monoclinic ordered W0.25Mo0.75Te2 [Pm], +2% strain along [010], no Poisson relaxation by PBE+D3(BJ) -> mean nearest-neighbour distance 2.740 angstrom, shortest bond length from Mo to its first coordination sphere 2.701 angstrom, longest Mo bond length in the first coordination shell 2.892 angstrom
Zr2Pd5Zn5 [Cm], +1.6% biaxial strain in the (001) plane, other dimensions held by DFT (PBE) -> mean nearest-neighbour distance 2.635 angstrom, shortest bond length from Pd to its first coordination sphere 2.493 angstrom, longest Pd bond length in the first coordination shell 3.228 angstrom
cubic Co4VTa [F-43m], constrained to the TaNbCo4 lattice by DFT (PBEsol) -> mean nearest-neighbour distance 2.476 angstrom, average distance from the V site to its 16 nearest neighbors 2.782 angstrom
rutile (TiO2), under biaxial strain of +2.4% in the (110) plane, other dimensions fixed by DFT (PBE) -> mean nearest-neighbour distance 1.987 angstrom, shortest bond length from Ti to its first coordination sphere 1.978 angstrom, longest Ti bond length in the first coordination shell 2.067 angstrom
MgCdSSe [P3m1], +3.6% uniaxial strain along [11-20], other dimensions held by DFT (PBEsol) -> mean nearest-neighbour distance 2.521 angstrom, shortest bond length from S to its first coordination sphere 2.468 angstrom, longest S bond length in the first coordination shell 2.580 angstrom
hexagonal ZnS [P6_3mc], shear strain of +1.12% between the [1-100] and [0001] directions by DFT (PBE) -> mean nearest-neighbour distance 2.354 angstrom, shortest bond length from S to its first coordination sphere 2.353 angstrom, longest S bond length in the first coordination shell 2.360 angstrom
monoclinic Nb2TaTi3C6 [P2/m], shear strain of +3% between the [100] and [001] directions by r2SCAN meta-GGA -> mean nearest-neighbour distance 2.179 angstrom, shortest bond length from Ti to its first coordination sphere 2.169 angstrom, longest Ti bond length in the first coordination shell 2.249 angstrom
ScIn2GaO6 [R3], -2.4% uniaxial strain along [11-20], other dimensions held by DFT-LDA -> mean nearest-neighbour distance 1.993 angstrom, shortest bond length from In to its first coordination sphere 2.068 angstrom, longest In bond length in the first coordination shell 2.255 angstrom
YGaAl2O6 [Cm], on the lattice of InGaAl2O6 by DFT (PBEsol) -> mean nearest-neighbour distance 1.850 angstrom, average distance from the Y site to its 6 nearest neighbors 2.193 angstrom
cubic RhKRbF6 [F-43m], +1.5% strain along [001], no Poisson relaxation by DFT (PBEsol) -> mean nearest-neighbour distance 2.160 angstrom, shortest bond length from Rb to its first coordination sphere 2.977 angstrom, longest Rb bond length in the first coordination shell 2.997 angstrom
monoclinic MoVTaO8 [Cm], under biaxial strain of -4.5% in the (100) plane, other dimensions fixed by r2SCAN meta-GGA -> mean nearest-neighbour distance 1.769 angstrom, shortest bond length from Mo to its first coordination sphere 1.705 angstrom, longest Mo bond length in the first coordination shell 2.063 angstrom
hexagonal NbVC2 [P-6m2], constrained to the TaNbC2 lattice by DFT (PBE) -> mean nearest-neighbour distance 2.213 angstrom, average distance from the V site to its 6 nearest neighbors 2.211 angstrom
trigonal SnTiS2Se2 [P3m1], under biaxial strain of -3% in the (0001) plane, other dimensions fixed by PBE+D3(BJ) -> mean nearest-neighbour distance 2.519 angstrom, shortest bond length from S to its first coordination sphere 2.412 angstrom, longest S bond length in the first coordination shell 2.538 angstrom
monoclinic PtSnS4 [P2/m], under biaxial strain of +2% in the (001) plane, other dimensions fixed by PBE+D3(BJ) -> mean nearest-neighbour distance 2.434 angstrom, shortest bond length from S to its first coordination sphere 2.404 angstrom, longest S bond length in the first coordination shell 2.597 angstrom
FeB-type HfSi [Pnma], +2% strain along [100], no Poisson relaxation by r2SCAN meta-GGA -> mean nearest-neighbour distance 2.582 angstrom, shortest bond length from Hf to its first coordination sphere 2.704 angstrom, longest Hf bond length in the first coordination shell 2.914 angstrom
cubic Os2CsO6 [Fd-3m], under biaxial strain of +3% in the (001) plane, other dimensions fixed by r2SCAN meta-GGA -> mean nearest-neighbour distance 2.080 angstrom, shortest bond length from Os to its first coordination sphere 1.935 angstrom, longest Os bond length in the first coordination shell 1.959 angstrom
hexagonal MoFe2 [P6_3/mmc], under biaxial strain of +3% in the (10-10) plane, other dimensions fixed by DFT (PBEsol) (remark: doubtful) -> mean nearest-neighbour distance 2.439 angstrom, shortest bond length from Fe to its first coordination sphere 2.270 angstrom, longest Fe bond length in the first coordination shell 2.425 angstrom
monoclinic NbTe2, under biaxial strain of +1.6% in the (001) plane, other dimensions fixed by r2SCAN+D3(BJ) -> mean nearest-neighbour distance 2.749 angstrom, shortest bond length from Te to its first coordination sphere 2.672 angstrom, longest Te bond length in the first coordination shell 2.920 angstrom
Sr2OTe [R-3m], on the lattice of Ca2OTe by DFT (PBE) -> mean nearest-neighbour distance 2.719 angstrom, average distance from the Sr site to its 3 nearest neighbors 2.602 angstrom
ordered Mo0.25W0.75S0.5Se1.5, 2D sheet, in-plane εxx = εyy = -1% by DFT (PBEsol) -> mean nearest-neighbour distance 2.452 angstrom, out-of-plane distance between the outermost atoms 3.419 angstrom, shortest bond length from S to its first coordination sphere 2.389 angstrom, longest S bond length in the first coordination shell 2.397 angstrom
tetragonal ordered Mn3Si0.5Sn0.5C [P4/mmm], under biaxial strain of +2.4% in the (001) plane, other dimensions fixed by DFT (PBEsol) -> mean nearest-neighbour distance 2.069 angstrom, shortest bond length from Si to its first coordination sphere 2.632 angstrom, longest Si bond length in the first coordination shell 2.746 angstrom
cubic SnS2O6 [Pa-3], constrained to the SnSe2O6 lattice by r2SCAN meta-GGA -> mean nearest-neighbour distance 1.607 angstrom, average distance from the S site to its 3 nearest neighbors 1.549 angstrom
tetragonal ordered Hf0.5Zr0.5O2 [P-4m2], constrained to the HfTiO4 lattice by DFT (PBEsol) -> mean nearest-neighbour distance 2.046 angstrom, average distance from the Zr site to its 4 nearest neighbors 2.050 angstrom
orthorhombic Cd3Se2Te [Cmc2_1], -3.6% strain along [100], no Poisson relaxation by DFT (PBEsol) -> mean nearest-neighbour distance 2.631 angstrom, shortest bond length from Te to its first coordination sphere 2.766 angstrom, longest Te bond length in the first coordination shell 2.777 angstrom
trigonal WSSe [P3m1], constrained to the GeSSe lattice by rev-vdW-DF2 -> mean nearest-neighbour distance 2.507 angstrom, average distance from the W site to its 6 nearest neighbors 2.530 angstrom
MgBiVO5 [P21/c], +2.4% biaxial strain in the (001) plane, other dimensions held by DFT (PBEsol) -> mean nearest-neighbour distance 1.861 angstrom, shortest bond length from V to its first coordination sphere 1.688 angstrom, longest V bond length in the first coordination shell 1.743 angstrom
monoclinic Al2GaBAs4 [Cm], +2.4% strain along [100], no Poisson relaxation by r2SCAN meta-GGA -> mean nearest-neighbour distance 2.299 angstrom, shortest bond length from As to its first coordination sphere 2.172 angstrom, longest As bond length in the first coordination shell 2.520 angstrom
rock-salt SnS [Fm-3m], +2% biaxial strain in the (001) plane, other dimensions held by DFT (PBEsol) -> mean nearest-neighbour distance 2.866 angstrom, shortest bond length from S to its first coordination sphere 2.866 angstrom, longest S bond length in the first coordination shell 2.923 angstrom
tetragonal V3Zr2C2N3 [I4mm], constrained to the Zr2Nb3C2N3 lattice by DFT (PBE) -> mean nearest-neighbour distance 2.111 angstrom, average distance from the V site to its 6 nearest neighbors 2.228 angstrom
tetragonal CoCuBaAs2 [I-4m2], under biaxial strain of -3% in the (001) plane, other dimensions fixed by DFT (PBE) -> mean nearest-neighbour distance 2.566 angstrom, shortest bond length from Cu to its first coordination sphere 2.371 angstrom, longest Cu bond length in the first coordination shell 2.371 angstrom
TiZrSnS6, 2D sheet by DFT (PBE) -> mean nearest-neighbour distance 2.487 angstrom, out-of-plane distance between the outermost atoms 2.898 angstrom, cell length a 6.257 angstrom, average distance from the Sn site to its 6 nearest neighbors 2.584 angstrom
WP2 [C2/m], +1.5% shear strain between [010] and [001] by r2SCAN meta-GGA -> mean nearest-neighbour distance 2.385 angstrom, shortest bond length from P to its first coordination sphere 2.189 angstrom, longest P bond length in the first coordination shell 2.753 angstrom